Simulation summary

PBEsol predicts that AuCaCuGe₂(100) (I4̄m2) (film thickness 4.2 Å) has a surface energy γ of 0.95 J m-2.
SevenNet-l3i5 (machine-learned potential) predicts that CGa₂V₆(101) (I4/mmm) (film thickness 17.6 Å) has a surface energy γ of 1.97 J m-2.
PET-MAD-S 1.6 (machine-learned potential) gives CSnTi₃(100) (P4/mbm) (film thickness 5.9 Å) (remark: doubtful) a surface energy γ of 2.34 J m-2.
HSE06 gives the (100) surface of Cs2PbF2Cl2 (I4/mmm) (9.7 Å film) a surface energy γ of 0.15 J m-2.
PBEsol gives the (110) surface of TaCu2Al (P4mm) (4.0 Å film) a surface energy γ of 2.01 J m-2.
r2SCAN predicts that the (101) surface of Nb5Cr4Fe (P4/mmm) (9.0 Å film) has a surface energy γ of 2.46 J m-2.
PBEsol gives Al₂C₂Cr₃W(112̄0) (P3m1) (film thickness 7.2 Å) (remark: doubtful) a surface energy γ of 2.87 J m-2.
optPBE-vdW predicts that CoCu₅Ti₆(010) (Cmm2) (film thickness 12.9 Å) (remark: doubtful: it includes the strain energy of another functional's geometry) has a surface energy γ of 1.75 J m-2.
rMS-RPBEl gives the (100) surface of TiRhCu2 (I4/mmm) (3.6 Å film) (remark: doubtful: it includes the strain energy of another functional's geometry) a surface energy γ of 2.04 J m-2.
PBEsol gives vanadium monoboride(001) (Pnma) (film thickness 4.3 Å) a surface energy γ of 4.37 J m-2.
WC gives Nb₄Ta₃(110) (I4/mmm) (film thickness 11.6 Å) (remark: doubtful: it includes the strain energy of another functional's geometry) a surface energy γ of 2.54 J m-2.
HSE06 predicts that Au₃Ge₂Sn₂(001) (C2/m) (film thickness 12.5 Å) (remark: doubtful: it includes the strain energy of another functional's geometry) has a surface energy γ of 0.82 J m-2.